Computed values

Formula, Space group, System, Method, Energy relative to the unstrained cell [meV/atom], "Mean in-plane stress, positive in tension [GPa]"
UNiP2, P4/nmm, "+1.5% biaxial strain in the (001) plane, other dimensions held", PET-OMat-S (machine-learned potential), 6.783, 4.431